Simulation summary

When rhombohedral Cu2IrReN6 in R-3, #148 (at a pressure of 16 GPa) is calculated with DFT-LDA, the N(E) within ~0.2 eV of E_F is 0.552 states/eV per atom.
We ran RPBE on BaPd2As2 in C2/m (on the lattice of BaNi2As2) and found that its N(E) within ~0.2 eV of E_F is 0.757 states/eV per atom.
We ran GGA-PBEsol on siderite (FeCO3) in R-3c, #167 (shear strain of +6.75% between the [1-100] and [0001] directions) and found that its N(E) within ~0.2 eV of E_F is 0.876 states/eV per atom, its spin polarisation near the Fermi level is -100 %, its highest spin magnetic moment among all atomic sites is 3.586 Bohr magnetons, its strain energy is 6.201 meV atom⁻¹ and its tangential stress is 3.170 GPa. In experiments on unstrained FeCO3 (calcite type, R-3c), the ordered moment is 5 μB (for Fe, neutron diffraction).
When rutile-type IrO2 (-2% (110) biaxial strain) is calculated with r²SCAN, the N(E) within ~0.2 eV of E_F is 0.470 states/eV per atom, the strain energy is 21.25 meV atom⁻¹ and the half-trace of the in-plane stress tensor (compression negative) is -16.04 GPa.
We ran GGA-PBEsol on tetragonal GaTi in P4/mmm, #123 (in the unit cell of MnGa) and found that its N(E) within ~0.2 eV of E_F is 0.599 states/eV per atom and its Fermi velocity averaged over the Fermi surface is 4.739 10⁵ m/s.
When tetragonal ordered Hf0.5Zr0.5N in P4/mmm, #123 is calculated with r²SCAN, the N(E) within ~0.2 eV of E_F is 0.306 states/eV per atom and the Fermi velocity averaged over the Fermi surface is 10.27 10⁵ m/s.
We ran GGA-PBE on RuNi2Ga in Fm-3m (at 12 GPa) and found that its N(E) within ~0.2 eV of E_F is 1.367 states/eV per atom, its Fermi velocity averaged over the Fermi surface is 1.581 10⁵ m/s, its spin polarisation near the Fermi level is -45.14 % and its highest spin magnetic moment among all atomic sites is 0.552 Bohr magnetons.
We ran DFT-LDA on tetragonal Zn2PtPd in P4/mmm, #123 and found that its N(E) within ~0.2 eV of E_F is 0.323 states/eV per atom and its Fermi velocity averaged over the Fermi surface is 7.761 10⁵ m/s.